Simulation summary

PET-MAD, on a structure that it relaxed and DFT didn't gives I₆Na₂Pa (110) [Pnnm] (slab: large) a ΔE_ads of CO (ML potential for both geometry optimisation and energy) of -0.47 eV. PET-MAD, on a structure that it relaxed and DFT didn't predicts that Br₆Na₂Pa (110) [Pnnm] (slab: large) has a ΔE_ads of CO (ML potential for both geometry optimisation and energy) of -0.53 eV.